compound  case  functional  remark  mean length of the stretching bonds [Å]
α-cristobalite SiO2(101) with 4.9 single silanols per nm²  band of the symmetric C-H stretch of CH3 bonded to Ga (2 modes per cell) at the reacting site after the step Hf-O-H* + GaMe3 → Hf-O-GaMe2* + CH4 (earlier: HfCl4 binds at O-H and loses Cl as HCl, then H2O replaces the grafted group's Cl with OH, releasing HCl (three times)), 1.6 nm² cell  rev-vdW-DF2  the product may have lower forms  1.101